1. amorphous SiO<sub>2</sub> surface with an OH density of 4.1 nm⁻², reaction O-[C6H15Si]* + Hf(NMe2)4 → O-Hf(NMe2)3* + [C6H15Si]NMe2 (Hf(NMe2)4 = tetrakis(dimethylamido)hafnium) at a full inhibitor layer of butyl(dimethylamino)dimethylsilane (bound by SiMe2(nBu)(NMe2) + H* → SiC6H15* + C2H7N; 2.1 per nm²), surface cell area 1.45 nm², p = 10 Pa: transition-state theory on optB88-vdW//r²SCAN+rVV10 (remark: not checked against measurements; from a constrained structure, not a true saddle; one patch of a glass that a learned potential made; the slab has a lower form; the true top may be higher; with estimated vibrations) log10[k(250 °C)/s⁻¹] for the adsorbed precursor state reacting -9.7